With PBEsol, we obtain for neutral Va_Cu (6-fold site) in Mg3PdCu8 in P-4m2 (periodic cell with 24 atoms) a largest shift of a host atom of 0.136 Å.
Calculations on neutral O_i in KInS2 in R-3m (periodic cell with 28 atoms) with r²SCAN yield a largest shift of a host atom of 0.237 Å.
Calculations on neutral B_i in LuThAl6 in P-6m2 (periodic cell with 24 atoms) with r²SCAN yield a largest shift of a host atom of 0.090 Å.
Calculations on neutral Cu_i in fcc Cu (periodic cell with 27 atoms) with PBE yield a largest shift of a host atom of 0.344 Å.